a (111) superlattice of perovskite BaTiO3 and BaSnO3, 3 and 1 cation planes in turn, stress-free, space group R-3m, pseudocubic axes a ≤ b ≤ c by LDA (remark: not checked against measurements; functionals disagree on whether it's polar) => ionic dipole moment per unit volume from formal charges 0.0 μC/cm2
ferroelectric LiTaO3 in R3c, Pt on Li's site, with the pure elements as reservoirs by HSE06 (remark: a hybrid suits this metal reservoir poorly; not checked against measurements) => E_form (EF at midgap) 4.47 eV, stable charge state q at midgap EF 3 e, defect formation energy at the valence band maximum (q = +5) -4.67 eV, defect formation energy at the valence band maximum (q = +4) -4.29 eV, defect formation energy at the valence band maximum (q = +3) -3.67 eV, defect formation energy at the valence band maximum (q = +1) 2.81 eV